formula; space group; theory; calculated band gap Eg [eV]
K2SO4; P-3m1; DFT-r2SCAN; 6.03
scheelite NbLuO4; -; DFT-HSE06; 5.35